Crystal, Symmetry, Theory, Re εr at 633 nm wavelength, ε2 at 633 nm
Ti8Al4C3O, P-3m1, r2SCAN, 4.5, 18
BaIn2Ga2, I4/mmm, r2SCAN, -2.7, 21
SrAl2Ge2, I4/mmm, r2SCAN, 22, 12
CaBi2NbO8, Cmmm, r2SCAN, 5.3, 0.44
La4Ni13C4, Cmmm, r2SCAN, 2.0, 19
MgZrPd6, P4/mmm, r2SCAN, 15, 35
YMgZn, P63/mmc, r2SCAN, 7.4, 18
TiMo2C2, C2/c, r2SCAN, 2.5, 24
La4C2N5, C2/m, r2SCAN, 5.7, 4.9
B19 Mg0.5Cd0.5, -, r2SCAN, -36, 24
BaAu4In2Al, R-3m, r2SCAN, -6.5, 22
TiTaCu2Si4, P4mm, r2SCAN, 4.4, 31